{"compound": "amorphous 1:2:1 indium-gallium-zinc oxide", "system": "O atom (neighbours Ga at 1.85 Å (which has 4 O), Ga at 1.92 Å (5 O), In at 2.06 Å (4 O)), pristine, quenched model 6, 1 eV broadening, energies calibrated against the measured ZnO peak", "method": "r2SCAN with a full core hole", "remark": "not checked against measurements; a learned potential made the glass", "peak cross-section of the O K-edge absorption (1st of 3 peaks) [Mb]": 1.27, "peak cross-section of the O K-edge absorption (2nd of 3 peaks) [Mb]": 0.97, "peak cross-section of the O K-edge absorption (3rd of 3 peaks) [Mb]": 0.53}